Computed values

Li<sub>2</sub>Ni<sub>2</sub>Si (R-3m, rhombohedral); r²SCAN, from the optical spectrum; plasma energy of the free electrons 5.64 eV
Ti<sub>4</sub>WC<sub>5</sub> (I4/m, tetragonal); r²SCAN, from the optical spectrum; plasma energy of the free electrons 4.81 eV
D019 Fe<sub>3</sub>Ge; r²SCAN, from the optical spectrum; plasma energy of the free electrons 4.96 eV
TiSb<sub>2</sub> (I4/mcm, tetragonal); r²SCAN, from the optical spectrum; plasma energy of the free electrons 1.64 eV